First-principles data

MnNi6Ga (P-6m2)
functional: optB88-vdW
total magnetic moment per atom: 0.6 Bohr magnetons per atom